Simulation summary

compound	space group	functional	result
Mg2PtAu	P4/mmm	r2SCAN	K_0 112 GPa
KB4P5	P2221	a learned potential, on slabs that it relaxed and DFT didn't	⟨γ⟩_Wulff (MLIP-relaxed slabs, not DFT-relaxed) 0.82 J/m^2; percentage area of the dominant form in the equilibrium habit, from slabs optimised with a machine-learned interatomic potential and not DFT 63 %; flatness of the equilibrium crystal shape from slabs relaxed with a machine-learning potential rather than DFT 2.96; elongation of the Wulff polyhedron based on surface slabs relaxed by a machine-learned force field instead of DFT 1.15; Wulff shape sphericity (MLIP-relaxed slabs, no DFT relaxation) 0.71
LiTaWO6	P4_2nm, tetragonal	r2SCAN	formation energy -2.6 eV atom⁻¹
Hf15Ge16	Cm	PBEsol	shear modulus of elasticity 65 GPa; Young's modulus 167 GPa